Calculated properties

Task: estimate the BEEF-vdW result for Pb₄Cd₃S₇ (Cm, #8).
Answer: theoretical widest gap in the density of states around E_F 0.826 eV and theoretical energy separation between the highest filled and lowest empty states 0.826 eV

Q: What does DFT-HSE06 give for the point defect Bi_As in Be₂SnSiAs₄ (I4̄, #82) (25% Bi-doped)?
A: The theoretical widest gap in the density of states around E_F is 0.696 eV and the theoretical energy separation between the highest filled and lowest empty states is 0.696 eV.

Task: estimate the DFT-HSE06 result for the neutral point defect V_S (site 3 of 3) in Ba₆S₅Te (C2/m, #12) (36 atoms per supercell) (remark: doubtful: the moment doesn't fit the electron count, so bands are partly filled on this k-mesh).
Answer: theoretical widest gap in the density of states around E_F 1.639 eV, theoretical energy separation between the highest filled and lowest empty states 0.000 eV, M_tot per cell 0.976 Bohr magnetons and largest atomic spin magnetic moment 0.028 Bohr magnetons

Task: estimate the r2SCAN+SOC result for HfS₃ (hafnium trisulfide) (P2₁/m, #11).
Answer: theoretical widest gap in the density of states around E_F 1.440 eV and theoretical energy separation between the highest filled and lowest empty states 1.440 eV
Experimentally, it has an optical gap of 1.95 eV (ZrSe3 type, diffuse reflectance spectroscopy).

Q: What does DFT-HSE06 give for ZrS₃ (zirconium trisulfide) (P2₁/m, #11)?
A: The theoretical widest gap in the density of states around E_F is 1.979 eV and the theoretical energy separation between the highest filled and lowest empty states is 1.979 eV.
When it is measured, the optical gap is 2.17 eV (monoclinic, single crystal, optical transmission).

Task: estimate the DFT-r2SCAN result for the neutral point defect V_Al (next to 1 As and 3 P) in GaAl₃P₂As₂ (P3m1, #156) (32 atoms per supercell) (remark: doubtful: the moment doesn't fit the electron count, so bands are partly filled on this k-mesh).
Answer: theoretical widest gap in the density of states around E_F 0.955 eV and theoretical energy separation between the highest filled and lowest empty states 0.000 eV

Task: estimate the DFT-PBEsol result for the point defect Zn_Au (4-fold site) in FrAuCl₃ (I4/mmm, #139) (1/8 substitution).
Answer: theoretical widest gap in the density of states around E_F 1.196 eV and theoretical energy separation between the highest filled and lowest empty states 0.000 eV

Task: estimate the r2SCAN+SOC result for Lu substituting for Mg (4-fold site) in Mg2SiO4 (Cmc21) (1 in 12).
Answer: theoretical widest gap in the density of states around E_F 5.306 eV and theoretical energy separation between the highest filled and lowest empty states 0.000 eV
Experiment gives undoped Mg2SiO4 (forsterite, Pnma) a band gap of 7.8 eV.

Q: What does rVV10 give for the point defect Pt_Si in orthorhombic silicon diselenide (1/12 substitution)?
A: The theoretical widest gap in the density of states around E_F is 0.657 eV and the theoretical energy separation between the highest filled and lowest empty states is 0.657 eV.
In the lab, undoped SiSe2 (phase not stated) shows a band gap of 2.4 eV.

Q: What does DFT-HSE06 give for a neutral S vacancy in Cd3STe2 (Imm2) (30-atom cell)?
A: The theoretical widest gap in the density of states around E_F is 1.815 eV and the theoretical energy separation between the highest filled and lowest empty states is 1.815 eV.

Q: What does r2SCAN0 give for TiBi₂FeO₆ (R3, #146)?
A: The theoretical widest gap in the density of states around E_F is 3.216 eV, the theoretical energy separation between the highest filled and lowest empty states is 3.216 eV and the largest atomic spin magnetic moment is 3.587 Bohr magnetons.

Q: What does DFT (LDA) give for a neutral P interstitial in In2Al3P2As3 (C2) (30-atom cell) (remark: doubtful)?
A: The theoretical widest gap in the density of states around E_F is 0.413 eV.

Task: estimate the DFT (LDA) result for CuBiSe₂ (Pnma, #62).
Answer: theoretical widest gap in the density of states around E_F 0.331 eV and theoretical energy separation between the highest filled and lowest empty states 0.331 eV

Task: estimate the HSE03 result for the point defect Be_Mg in MgAs₂ (I4₁22, #98) (1/16 substitution).
Answer: theoretical widest gap in the density of states around E_F 1.376 eV and theoretical energy separation between the highest filled and lowest empty states 1.376 eV

Task: estimate the DFT-HSE06 result for Zn₄P₆N₁₂S (I4̄3m, #217).
Answer: theoretical widest gap in the density of states around E_F 5.846 eV and theoretical energy separation between the highest filled and lowest empty states 5.846 eV

Task: estimate the r2SCAN+D3(BJ) result for Sn substituting for In in InAl3B2P6 (P1) (1 in 4).
Answer: theoretical widest gap in the density of states around E_F 0.871 eV and theoretical energy separation between the highest filled and lowest empty states 0.000 eV